Simulation summary

When Ga<sub>6</sub>PAs<sub>5</sub> (Cm, No. 8) is calculated with r²SCAN, the shortest distance from P to its first shell of neighbours is 2.376 Å and the longest distance from P to its first shell of neighbours is 2.383 Å.

We ran r²SCAN on Sr<sub>3</sub>Hg<sub>2</sub>P<sub>4</sub> (C2/m, No. 12) and found that its shortest distance from P to its first shell of neighbours is 2.228 Å and its longest distance from P to its first shell of neighbours is 3.179 Å.

We ran GGA-PBEsol on Mn4PAs3 (Pm) and found that its shortest distance from P to its first shell of neighbours is 2.238 Å and its longest distance from P to its first shell of neighbours is 2.464 Å.

We ran r²SCAN on KH<sub>2</sub>PO<sub>3</sub>Se (Cm, No. 8) and found that its shortest distance from P to its first shell of neighbours is 1.527 Å and its longest distance from P to its first shell of neighbours is 1.581 Å.